DFT results

PtPdSe4 (space group C2/m), +1.5% biaxial strain in the (100) plane by HISS → DOS within ~0.2 eV of E_F 0.203 states/eV per atom
Sc-Mn-Ru-Sn compound Sc₄Mn₅RuSn₂ (space group C2/m, monoclinic) by r²SCAN → theoretical density 6.138 g/cc, nearest-neighbor distance averaged over all atoms 2.796 Å, lattice parameter along the a axis 14.09 Å, b 4.619 Å, length of lattice vector c 8.011 Å, lattice angle β of the conventional cell 124.6 °
Ca₂SnO₄ (calcium tin oxide) (space group Pbam, orthorhombic), +3% biaxial strain parallel to (001), zero out-of-plane strain by r²SCAN (remark: without LO-TO splitting) → highest phonon wavenumber at q = 0 (without LO–TO splitting) 588 cm^-1
Zn₃In₂Te₂ (zinc indium telluride) (space group R3̄m, rhombohedral) by SevenNet-0 (machine-learned potential) (remark: doubtful: it relaxed to a cell whose proportions differ from the given one's by over 8%) → VRH shear modulus G 4.19 GPa, Young's modulus (Voigt–Reuss–Hill average) 11.97 GPa, elastic constant C11 34.28 GPa, elastic constant C12 29.99 GPa, elastic constant C13 20.08 GPa, elastic constant C33 39.16 GPa
CsRb₃I₈ (cesium rubidium iodide) (space group Cm, monoclinic) by r²SCAN (remark: doubtful) → average electron effective mass 0.56 m_0
BSi₂As (space group I4̄2d, tetragonal) by r2SCAN0 → theoretical band gap 1.4 eV
Rb₂SnH₆ (rubidium tin hydride) (space group Fm3̄m, cubic) by GGA-PBEsol → compression modulus 15 GPa
PtAgCu2 (space group I4/mmm) by EAM (force field) (remark: without LO-TO splitting) → highest phonon wavenumber at q = 0 (without LO–TO splitting) 238 cm^-1
Ti₂Rh₂AsP (space group P4̄m2, tetragonal), using the Zr₂Rh₂AsP cell parameters by GGA-PBEsol → lowest optical-branch frequency at the BZ center (negative for an imaginary mode) 123.5 cm^-1
MnO (manganese oxide) (space group Cmc2₁, orthorhombic) by PBEsol+SOC → largest local magnetic moment (spin contribution) 4.006 μ_B, largest magnitude of the atomic orbital moment μ_L 0.001 μ_B [observed: MnO (Fm-3m): ordered moment 4.79 μB (for Mn)]
MgHg₅Se₄Te₂ (space group P3m1, trigonal) by PET-MAD-S 1.6 (machine-learned potential) (remark: without LO-TO splitting) → highest phonon wavenumber at q = 0 (without LO–TO splitting) 258 cm^-1
CsRb₂InBr₃Cl (space group Pm, monoclinic) by HSE → energy of mixing ΔE_mix (reference states: CsRb₂InBr₄ and CsRb₂InCl₄, both in space group P2/m) 4.224 meV per atom
IrNiSi2 (space group Pmc21) by HSE → volume 13 Å³ per atom
Mg2Zn4Se4STe (space group P1) by r²SCAN → average electron effective mass 0.16 m_0
Ti-Ir compound TiIr (space group Cmmm, orthorhombic) by GAM → compression modulus 211 GPa
Pb2IrBiO6 (space group R-3) by SevenNet-l3i5 (machine-learned potential) → E_form -1.0 eV atom⁻¹